{"compound": "tetragonal InAlP₂", "space_group": "P-4m2", "system": "Rh atom occupying an Al lattice site", "method": "HSE06", "shortest Rh–P separation, defect charge +2 [angstrom]": 2.27, "off-centre displacement of the Rh atom at charge +2 [angstrom]": 0.00, "shortest Rh–P separation, defect charge +1 [angstrom]": 2.30, "off-centre displacement of the Rh atom at charge +1 [angstrom]": 0.12, "shortest Rh–P separation, defect charge 0 [angstrom]": 2.30, "off-centre displacement of the Rh atom at charge 0 [angstrom]": 0.30}